According to DFT-HSE06, the V-Zn-Pt compound VZn5Pt3 in Imm2 (remark: doubtful: the cell and its end members may not have kept one structure) has an energy of mixing ΔE_mix (reference states: VZn8 and VPt8, both in space group I4/mmm) of -414.6 meV atom⁻¹.